Simulation summary

With DFT-PBEsol, we obtain for LaGaSb2 (C2221) a formation enthalpy of -0.72 eV per atom.